Simulation summary

At the GGA-PBEsol level, a (110) slab of LaPtAuGa2 [P4/nmm, no. 129] (8.7 Å slab) (remark: doubtful) shows a density of states within about 0.2 eV of the Fermi level of 0.624 states/eV per atom. At the GAM level, zinc at the aluminum position in Pb2AlTaO6 [R-3, no. 148] (substitution level 1/4) shows a substitution energy of 4.45 eV. At the PBEsol+DMFT level, the (100) surface of CoPTe [Pmn21] (3.6 Å film) shows a calculated band gap of 0.00 eV. According to optB88-vdW, rhenium at the titanium position in L12 TiRh3 (substitution level 1/8) (remark: doubtful: it includes the strain energy of another functional's geometry) has a substitution energy of 1.69 eV. According to optPBE-vdW, cadmium at the aluminum position (next to 8 Cu and 4 Mn) in MnCu4ZnAl2 [P4/mmm, no. 123] (substitution level 1/8) has a density of states within about 0.4 eV of the Fermi level of 0.394 states/eV per atom, a spin polarisation near the Fermi level of -24.48 %, a net spin moment of the cell of 12.85 μB and a largest spin moment on one atom of 3.196 μB. According to HSE, the (100) surface of Nb2W6Mo3 [C2/m] (14.2 Å film) (remark: doubtful: it includes the strain energy of another functional's geometry) has a surface energy of 3.82 J/m2. At the r2SCAN+rVV10 level, tungsten at the tantalum position in ScGe2TaO8 [I-4, no. 82] (substitution level 1/4) (remark: doubtful: it includes the strain energy of another functional's geometry) shows a substitution energy of 3.97 eV. At the SG4 level, Au12ZnCu3 [Im-3m, no. 229] shows a formation energy of -0.06 eV/atom.